Calculated properties

[r2SCAN+U] NiB4O7 (Cmcm), (010) surface, ending in O over 2 B (out of B2O4), Ni, 4 O (out of B2O4) and 2 O, from the bulk band edges: valence band maximum below the vacuum level = 6.7 eV
[HSE06] (1 1 -1) monoclinic LiCaMgSiN3 surface (C2/m), outermost layer CaN, subsurface LiMg, from the bulk band edges: valence band maximum below the vacuum level = 3.6 eV
[r2SCAN] (0 0 1) monoclinic LiYSiO4 surface (P21/c), outermost layer a half-occupied layer of O, subsurface O, from the bulk band edges: valence band maximum below the vacuum level = 7.8 eV
[HSE06] (1 1 0) tetragonal AgCd2AlS4 surface (I-42m), outermost layer S, subsurface 2 Cd, from the bulk band edges: valence band maximum below the vacuum level = 6.7 eV
[HSE06] (1 1 1) cubic ZrCoBi surface (F-43m), outermost layer Bi, subsurface Co, from the bulk band edges: valence band maximum below the vacuum level = 5.0 eV
[HSE06] (2 0 -1) monoclinic NbCl4 surface (C2/m), outermost layer 3 Cl, subsurface Cl, from the bulk band edges: valence band maximum below the vacuum level = 7.2 eV
[r2SCAN+U+rVV10] Rb3Mn2Cl7 (I4/mmm), (001) surface, ending in Cl over Rb, from the bulk band edges: valence band maximum below the vacuum level = 5.8 eV
[r2SCAN] (1 1 0) orthorhombic Li2GeO3 surface (Cmc21), outermost layer LiO, subsurface LiGeO, from the bulk band edges: valence band maximum below the vacuum level = 6.7 eV